DFT results

## reaction Rh(MeCp)(chd)* → Rh(cyclo[CH2CHCHCHCHCH])(MeCp)* + H* on Rh(111) precovered with 1.3 (MeCp) per nm², 1.57 nm² cell, chd: 1,3-cyclohexadiene
RPBE//rev-vdW-DF2 results
change in apparent activation energy relative to the clean surface, both measured from the gas phase: 0.45 eV